First-principles data

[r²SCAN+rVV10] amorphous SiO2 with 4.1 OH per nm², phenylphosphonic acid adsorbed, 1.45 nm² cell (remark: one patch of a glass that a learned potential made; the slab has a lower form): shift in the slab cell's dipole moment caused by adsorption (positive end towards vacuum counted as positive) = -0.03 e Å, vibrational zero-point term in the adsorption energy = 0.08 eV, harmonic adsorption entropy at 250 °C and 1 bar = -225 J/(mol K)